Calculated properties

r²SCAN gives Zn2SiS2 [Imm2] a magnetic moment per atom of 0.00 μB per atom.
r²SCAN+U gives Mg31CoO32 [R-3m] a shear modulus G of 133 GPa and a Young's modulus of 315 GPa.